Simulation summary

| crystal | space group | functional | result |
|---|---|---|---|
| CaAu2Al3 | C2/m | r2SCAN | unscreened free-carrier plasma energy ħω_p 4.59 eV; lowest of the three principal unscreened plasma energies 3.53 eV; energy of the lowest-lying plasmon 13.59 eV; LSPR quality factor −ε′/ε″ (λ = 633 nm) 0.59; solar energy absorption of an opaque layer 33 %; T_vis of a 10 nm film 30 % |
| LaMg4Co | Pmma | r2SCAN | unscreened free-carrier plasma energy ħω_p 3.27 eV; lowest of the three principal unscreened plasma energies 2.89 eV; energy of the lowest-lying plasmon 11.01 eV; LSPR quality factor −ε′/ε″ (λ = 633 nm) 0.35; solar energy absorption of an opaque layer 38 %; T_vis of a 10 nm film 25 % |
| LaCuZn | C2/m | r2SCAN | unscreened free-carrier plasma energy ħω_p 3.61 eV; lowest of the three principal unscreened plasma energies 3.19 eV; energy of the lowest-lying plasmon 12.39 eV; LSPR quality factor −ε′/ε″ (λ = 633 nm) 0.45; solar energy absorption of an opaque layer 36 %; T_vis of a 10 nm film 26 % |
| Pt2ZrIn | Fm-3m | r2SCAN | unscreened free-carrier plasma energy ħω_p 5.82 eV; energy of the lowest-lying plasmon 12.61 eV; solar energy absorption of an opaque layer 39 %; T_vis of a 10 nm film 44 %; ⟨ε2^inter⟩ (800–2500 nm) 33 |